Simulation summary

DFT (r2SCAN) predicts that Li$_4$InOsO$_6$ in C2 has an electrons per atom (filled shells, In 5s) of 0.5, a band centre from the valence band top (filled shells, In 5s) of -5.83 eV, an electrons per atom (filled shells, In 5p) of 0.7, a band centre from the valence band top (filled shells, In 5p) of -4.64 eV, an electrons per atom (filled shells, Os 5d) of 5.3 and a band centre from the valence band top (filled shells, Os 5d) of -4.23 eV.

r²SCAN+rVV10 predicts that C$_8$H$_8$OS in P2$_1$/c has a mean Bader basin volume (C) of 10.3 Å³, a mean Bader basin volume (H) of 5.9 Å³, a mean Bader basin volume (O) of 16.5 Å³ and a mean Bader basin volume (S) of 26.5 Å³.

DFT (r2SCAN) gives YRu$_4$P$_3$ in P4/mmm a formation energy of -0.87 eV per atom.

DFT (r2SCAN) predicts that TiAgB in R3m has a reflectance (450 nm) of 35 %, a reflectance (550 nm) of 53 %, a reflectance (633 nm) of 58 % and a reflectance (650 nm) of 61 %.